DFT results

rhombohedral HfSnO4 [R-3m] / PET-OMAD-S (machine-learned potential) / V/N: 11 Å^3/atom
VAsBr, isolated sheet / PBE / mean density of states in a window of roughly ±0.2 eV centred on EF: 0.981 states/eV per atom / spin polarization near EF: 99.38 % / maximum local spin moment: 1.007 μ_B
cubic AgMg [Pm-3m] / LDA / theoretical density: 6.456 g/cm³ / mean nearest-neighbor separation: 2.805 Å / cell parameter a: 3.239 Å / average distance from the Mg site to its 8 nearest neighbors: 2.805 Å; vs measured: density = 6.05 g/cm³ (beta', single crystal, 250 K), a = 3.287 Å (CsCl type (B2))
monoclinic Si7Ge4Sn3 [Cm] / LDA (remark: doubtful: it includes the strain energy of another functional's geometry) / enthalpy of formation: 0.1 eV/atom
tetragonal TaNbNi6 [P4/mmm] / PET-OMat-S (machine-learned potential) / Voigt–Reuss–Hill shear modulus: 53.93 GPa / polycrystalline Young's modulus (Hill): 149.0 GPa / C11: 266.9 GPa / C12: 180.4 GPa / C13: 180.4 GPa / C33: 265.4 GPa
orthorhombic PbCdSTe [Pmmn] / PET-OMAD-S (machine-learned potential) / Voigt–Reuss–Hill shear modulus: 22.02 GPa / polycrystalline Young's modulus (Hill): 58.10 GPa / Poisson's ratio (Voigt–Reuss–Hill average): 0.319 / polycrystalline longitudinal sound velocity: 3.299 km/s / polycrystalline shear wave velocity: 1.700 km/s / Debye temperature from elastic constants: 191.0 K
monoclinic Pb2GeSiO8 [C2/m], lattice fixed to that of Sn2GeSiO8 / PBE (remark: doubtful: a control may not isolate what it is meant to, or may not be quite as described) / calculated lowest direct bandgap: 1.002 eV
tetragonal LaBiV2O8 [I-4m2] / r²SCAN / net spin moment: 0.0 Bohr magnetons per atom
tetragonal YOCl [P4/nmm], +2.25% shear strain between [001] and [100] / PET-MAD-S 1.6 (machine-learned potential) / E_strained − E_unstrained: 0.885 meV per atom / shear stress τ: 0.739 GPa
L12 Fe3Ni [Pm-3m], -0.5% axial strain in the [001] direction / PBEsol / calculated band gap Eg: 0.0 eV
orthorhombic CdGeAs2 [Amm2], biaxial ε∥ = -1%, (001) plane / r²SCAN / mean density of states in a window of roughly ±0.4 eV centred on EF: 0.253 states/eV per atom
Na2CuBr3 [P-3m1] / PBE+D3(BJ) (remark: doubtful: the cell is unstable against strain in DFT) / C44: 17.12 GPa / Poisson's ratio (Voigt–Reuss–Hill average): 0.354 / polycrystalline longitudinal sound velocity: 3.341 km/s / polycrystalline shear wave velocity: 1.587 km/s / Debye temperature from elastic constants: 186.5 K
trigonal Hg3SeTe2 [P3m1] / PBE / bulk modulus B0: 36 GPa
hexagonal TaNbC2 [P-6m2], biaxial ε∥ = +1.5%, (0001) plane / WC / V/N: 12 Å^3/atom
PdAuSn8 [C222], -2% biaxial strain in the (001) plane / PBEsol / calculated band gap Eg: 0.0 eV
Sc2In3Al3N8 [Cmm2], +2.25% shear strain between [100] and [001] / PET-OMAD-S (machine-learned potential) / E_strained − E_unstrained: 1.643 meV per atom / shear stress τ: 1.779 GPa